Computed values

crystal, case, method, remark, isotropic ⁴³Ca hyperfine coupling a [MHz], axial ⁴³Ca hyperfine coupling b (A∥ = a + 2b) [MHz]
w-aluminum nitride, "Zn_Al–Ca_Al, charge 0, spin 1, about C1 symmetry, nucleus: Ca with 5 N at 2.17 to 2.82 Å, part of the defect, 2.23 Å from the atom with the most spin", DD-PBE0 on HSE06 geometries, the isotropic part lacks core polarization, -17.7, -3.45